First-principles data

When an H atom (neighbours Zn at 1.65 Å (which has 4 O), Zn at 1.81 Å (4 O); nearest O at 2.42 and 2.65 Å) at interstitial H (charge -1; as H on metal; nearest metals Zn at 1.7 Å, Zn at 1.8 Å, In at 2.9 Å, Zn at 3.0 Å and Zn at 3.2 Å) in non-crystalline In-Zn oxide of metal composition In:Zn = 1:2 is calculated with LAK on r²SCAN geometries (remark: such values missed their lab check, which had only other elements; a learned potential made the glass; usually not the lowest form at this charge), the ²H quadrupole coupling C_Q (eQV_zz/h) is 0.054 MHz and the asymmetry parameter of the nuclear quadrupole interaction is 0.37.

We ran r²SCAN with HSE06 band edges on Ru on Zr's site in ZrSiO4 (I41/amd) (remark: less sure for a partly filled d or f shell; the host's gap may be too narrow) and found that its ε(1-/2-) − Ev is 4.85 eV and its Ec − ε(1-/2-) is 1.60 eV.

We ran HSE06//r²SCAN+rVV10 on the removal of one surface atom as GeCl4(g) on Ge(100)-(2×1), with one H on each dimer atom, after adsorbing 4.7 HCl per nm² (1.28 nm² cell) (remark: not checked against measurements; a rebuilt layer, which a real surface needn't reach; an upper bound) and found that its minimum removal energy over the sites sampled, any ligands coming from the surface is 2.08 eV.

We ran ωB97M-V/SMD//B3LYP-D4 on the water-induced splitting of the Si–N linkage of SiF3-NHSiH3 (a molecular model of silicon nitride) in aqueous media (associative reaction in pure water with 2 more waters included explicitly) (remark: this method missed its lab check; ωB97M-V's Si-N barriers are far below those from measured etch rates) and found that its activation free energy at 25 °C (largest rise from the reactants or any earlier minimum) is 41.0 kJ mol⁻¹ and its per-bond log10 TST rate (rate in s⁻¹) in water alone at T = 25 °C is 5.6.

When an O atom (bonded to 1 In, 1 Ga and 1 Zn; 2.73 Å from the defect) at interstitial H (charge -1; as a hydroxyl; nearest metals Ga at 2.3 Å, Zn at 2.4 Å, In at 2.7 Å, Zn at 2.8 Å and In at 2.9 Å) in amorphous indium gallium zinc oxide with an atomic ratio of In:Ga:Zn = 5:1:3 is calculated with HSE06 on r²SCAN geometries (remark: such values missed their lab check; a learned potential made the glass; it may ionize in a larger cell; metals trap two of the electrons, and in HSE06 such forms are almost never as stable as charge +1; includes a lasting rearrangement of the glass), the ¹⁷O quadrupolar coupling constant C_Q is 5.67 MHz.

When the band of the symmetric Si-H stretch of SiH3 bonded to Si (2 modes per cell) at the reacting site after the step Si2H6(g) → SiH3* + SiH3* (at two neighbouring top atoms (bare Si and bare Si)) on otherwise H-covered Si(111) (1.2 nm² cell) is calculated with r²SCAN+rVV10 (remark: not checked against measurements; the product may have lower forms), the IIR per cell (E ⊥ surface) is 36 km/mol.

When a pair made of Cd incorporated on the Ga sublattice and Cd incorporated on the Ga sublattice in gallium nitride (GaN) (charge -1, spin 1/2, about Cs symmetry, nucleus: Cd with 4 N at 2.15 to 2.19 Å, part of the defect, 2.19 Å from the atom with the most spin, the higher in isotropic coupling's size of 2 such) is calculated with DD-PBE0 on HSE06 geometries (remark: the isotropic part lacks core polarization), the Fermi contact coupling constant of ¹¹¹Cd is 242 MHz and the axial hyperfine parameter b of ¹¹¹Cd (defined by A∥ = a + 2b) is -29.0 MHz.

We ran r²SCAN+rVV10 on polar orthorhombic (Pca21) ZrO2 with Ge on 3.12% of the cation sites and Ti on 3.12% of the cation sites (stress-free, one quasi-random Zr30GeTiO64 cell) and found that its average bond distance of O to its bonded neighbors is 2.122 Å.

We ran ωB97M-V/C-PCM//B3LYP-D4 with no outer waters on aqueous ligand substitution ([Au(C2H3N3)(OH)] + C2H2N3⁻ = [Au(C2H2N3)2]⁻ + H2O) (ligand, in any protonation state: 1,2,4-triazole) (remark: the same calculation in ωB97M-V/SMD missed its lab check) and found that its log10 of the stability constant at 25 °C is 15.6.

When gaseous NbF5(thf) (name: pentafluoro(tetrahydrofuran)niobium) is calculated with r²SCAN-D4//ωB97X-D3(BJ) (remark: not checked against measurements), the IP_vert is 10.70 eV, the IE_ad (cation made up of loosely associated fragments) is 9.73 eV, the EA_v is 0.44 eV, the AEA is 0.99 eV and the anion vertical electron detachment energy (VEDE) is 1.68 eV.

When interstitial O in rutile tin dioxide (P4_2/mnm, #136) (spin magnetic moments of 1 and 0 μB in charge states +1 and 0, respectively) is calculated with HSE06 + one-dimensional multiphonon theory (remark: the carrier changes its orbital on the way; from an extrapolated curve; other routes probably dominate; such values missed their lab check badly, and real capture can be far faster), the σp (direct multiphonon, 300 K, q = 0) is 1.1e-19 cm², the σp (direct multiphonon, 150 K, q = 0) is 8.2e-20 cm², the σp (direct multiphonon, 450 K, q = 0) is 1.3e-19 cm², the direct multiphonon hole capture coefficient at room temperature for the defect in charge state 0 is 1.1e-12 cm³/s and the thermal activation energy of σp near 300 K, hole capture by the defect in charge state 0 is 0.01 eV.

When an Ag monomer on Rh(111) is calculated with GGA-PBEsol (remark: the same calculation in r2SCAN+rVV10 missed its lab check on barriers), the minimum activation energy for surface diffusion by hopping is 0.092 eV.

We ran HSE on a pair made of Zn incorporated on the Al sublattice and Ca incorporated on the Al sublattice in aluminum nitride (AlN) (charge +1, spin 3/2, about Cs symmetry, nucleus: N with 3 Al at 1.90 to 1.95 Å and 1 Ca at 2.22 Å, with the most spin, mean of 2 alike) (remark: a state with opposed spins is lower; the ground state is unsure) and found that its p-projected spin magnetization within the atom's PAW sphere is 0.489 electrons.

When interstitial H in non-crystalline In-Zn oxide of metal ratio In:Zn = 2:1 (mean over samples, Fermi level at the conduction band minimum, against ½H2) is calculated with r²SCAN (remark: a learned potential made the glass; the activation energy is too high, to judge by measurements), the E_f + Em (lowest formation energy, long-range migration barrier), q = +1 is -0.39 eV.

When an O atom (bonded to 4 Zn; 3.83 Å from the defect) at an O vacancy with one H 3.8 Å away (charge -1; as H on metal; the missing O was bonded to 2 Ga and 1 Zn; the metals nearest to the vacant site are Zn at 1.7 Å, Ga at 1.8 Å, Zn at 2.1 Å, Zn at 2.4 Å and Zn at 2.8 Å) in non-crystalline Ga-Zn oxide of metal composition Ga:Zn = 1:2 is calculated with HSE06 on r²SCAN geometries (remark: such values missed their lab check; a learned potential made the glass; metals trap two of the electrons, and in HSE06 such forms are almost never as stable as charge +1), the ¹⁷O quadrupolar coupling constant C_Q is 2.56 MHz.

We ran HSE06 (partly with r²SCAN force constants) + T-matrix and Boltzmann transport on Cd incorporated on the Si sublattice in 4H-silicon carbide (P6_3mc, #186) (hexagonal Si position in the 4H lattice, charge q = +1, 3 unpaired e⁻, free-carrier scattering omitted, defects at 1E20/cm3, directional avg.) (remark: the same calculation in r2SCAN missed its lab check on dopants that give free carriers; the defect's scattering is probably a little low; leaves out scattering by the defect's spin or reorientation; from a small supercell, whose images affect the defect strongly) and found that its relative decrease in lattice thermal conductivity κL at room temperature is 66 % and its Δ(1/κ) at room temperature is 4.1 m K/kW.